First-principles data

cubic diamond (C), Cr substitutional (Cr_C), charge -1, spin 1/2, about D2d symmetry, nucleus: C with 4 C at 1.54 to 1.56 Å, 2.95 Å from the atom with the most spin, mean of 8 alike | HSE06 | isotropic HFCC for ¹³C -1.42 MHz | dipolar ¹³C hyperfine coupling constant T (A∥ = a_iso + 2T) 0.78 MHz | Voronoi spin population of the atom -0.001 electrons | atomic p spin population ρp (PAW sphere) -0.001 electrons
4H-SiC (P63mc), interstitial Rh, 4H polytype, charge +1, spin 1, about C3v symmetry, nucleus: C with 4 Si at 1.88 to 1.90 Å, 5.0 Å from the atom with the most spin, mean of 6 alike | PBEsol on HSE06 geometries (remark: the ground state is unsure) | isotropic HFCC for ¹³C 4.13 MHz | dipolar ¹³C hyperfine coupling constant T (A∥ = a_iso + 2T) 0.29 MHz | Voronoi spin population of the atom 0.006 electrons